compound  symmetry  functional  mean bond length between the Sc site and its 14 nearest neighbours [Å]
ScMo₂Cr  P2/m  DFT-PBEsol  2.892
ScNb₃  P2/m  DFT-PBEsol  3.079